DFT results

When a P–vacancy defect pair (P_{Si}–V_{C}) in 3C-silicon carbide (F-43m, no. 216) (in its lowest form at each charge) is calculated with r2SCAN meta-GGA (remark: not checked against measurements), the lowest principal value of the force dipole tensor at defect charge q = 0 (positive when it dilates the crystal) is -18.3 eV, the intermediate eigenvalue of the elastic dipole tensor in charge state 0 (positive for lattice expansion) is -1.6 eV and the elastic dipole tensor, max. principal value (q = 0, > 0 for expansion) is 12.1 eV.

When interstitial Au in monoclinic HfO2 (P21/c) (in the lowest form on its migration path) is calculated with HSE06 hybrid DFT (remark: a rival form or path lies close; not checked against measurements), the minimum eigenvalue of the elastic dipole tensor P(q = +3), electron chemical potential at the VBM (positive for a defect that expands the host) is 12.1 eV, the middle of the three eigenvalues of the elastic dipole P, charge state q = +3, Fermi level pinned at the VBM, P > 0 for expansion is 21.9 eV and the maximum principal elastic dipole, charge +3, EF − E_VBM = 0 (positive for expansion) is 24.0 eV.